First-principles data

1. lone Os adatom on an octahedrally coordinated (1T) PtSe2 monolayer: rev-vdW-DF2 (remark: the same calculation in r2SCAN+rVV10 missed its lab check on barriers; the adatom is metastable, as it's lower once it enters or rearranges the surface; it may sink or react before it hops; assumes that the spin changes freely along the path; functionals disagree on its spin) ΔE_hop, easy direction 1.254 eV
2. single Co adatom on Pd-substituted Cu(111) (Pd in 1/4 of the top layer): r²SCAN+rVV10 (remark: not checked against measurements; the added element's arrangement is assumed) ΔE_hop, easy direction 0.146 eV
3. single Al adatom on unpassivated W-terminated WC(0001): r²SCAN+rVV10 (remark: this method missed its lab check on barriers) ΔE_hop, easy direction 0.083 eV
4. single W adatom on one pseudomorphic layer of Mo grown on Ta(110): r²SCAN+rVV10 (remark: not checked against measurements; the added element's arrangement is assumed) ΔE_hop, easy direction 0.766 eV, surface exchange barrier 1.081 eV
5. isolated P adatom on Rh(100): RPBE (remark: the same calculation in r2SCAN+rVV10 missed its lab check on barriers) ΔE_hop, easy direction 1.297 eV
6. isolated Nb adatom on Ti(0001): DFT (PBEsol) (remark: the same calculation in r2SCAN+rVV10 missed its lab check on barriers; the program warned about an electronic state; functionals disagree on its spin) ΔE_hop, easy direction 0.038 eV
7. isolated Pt adatom on Os(0001): RPBE (remark: the same calculation in r2SCAN+rVV10 missed its lab check on barriers) ΔE_hop, easy direction 0.315 eV
8. single Mn adatom on clean TaC(100): RPBE (remark: the same calculation in r2SCAN+rVV10 missed its lab check on barriers) ΔE_hop, easy direction 0.175 eV
9. a single Ga adatom on bare InAs(110): DFT (PBEsol) (remark: the same calculation in r2SCAN+rVV10 missed its lab check on barriers) ΔE_hop, easy direction 0.375 eV, adatom migration barrier for hopping in the second most favorable direction 0.636 eV
10. isolated Al adatom on Pt(100): RPBE (remark: the same calculation in r2SCAN+rVV10 missed its lab check on barriers) ΔE_hop, easy direction 1.272 eV, surface exchange barrier 0.372 eV
11. one Ag atom adsorbed on Si(111) with each topmost Si atom capped by a single Cl: DFT (PBEsol) (remark: the same calculation in r2SCAN+rVV10 missed its lab check on barriers) ΔE_hop, easy direction 0.132 eV
12. single silver adatom on the germanium (100)-(2×1) surface with one hydrogen atom bonded to every dimer atom: HSE06//r²SCAN+rVV10 (remark: the same calculation in r2SCAN+rVV10 missed its lab check on barriers; it lies within the top layers, so is no ordinary adatom) ΔE_hop, easy direction 0.018 eV
13. single Na adatom on clean MgO(100): rev-vdW-DF2 (remark: the same calculation in r2SCAN+rVV10 missed its lab check on barriers) ΔE_hop, easy direction 0.117 eV
14. P₁/h-BN monolayer (single adatom): HSE06//r²SCAN+rVV10 (remark: the same calculation in r2SCAN+rVV10 missed its lab check on barriers; functionals disagree on its spin) ΔE_hop, easy direction 0.003 eV
15. single Mo adatom on Ru-substituted Al(111) (Ru in 1/4 of the top layer): r²SCAN+rVV10 (remark: not checked against measurements; the adatom is metastable, as it's lower once it enters or rearranges the surface; the adatom is partly embedded, or the surface buckles under it; functionals disagree on its spin; the added element's arrangement is assumed) ΔE_hop, easy direction 1.920 eV
16. isolated Si adatom on Ni(100): RPBE (remark: the same calculation in r2SCAN+rVV10 missed its lab check on barriers) ΔE_hop, easy direction 0.976 eV, surface exchange barrier 0.696 eV